Calculated properties

Within DFT (r2SCAN), Ca2Ni3P4Rh (space group P-4m2) is found to have an enthalpy of formation of -0.91 eV/atom. Within DFT (r2SCAN), Au2PbS4 (space group I41/a) is found to have an enthalpy of formation of -0.25 eV/atom.